Calculated properties

Crystal  Method  Remark  hop barrier for an adatom attached at the step's foot, moving along the step [eV]
one adsorbed tungsten atom at a step with a triangular microfacet (B type) on the (111) surface of palladium  r²SCAN+rVV10  this method missed its lab check on barriers; the adatom is metastable, as it's lower once it enters or rearranges the surface; it may sink or react before it hops; the slab's magnetism may be an artefact  0.327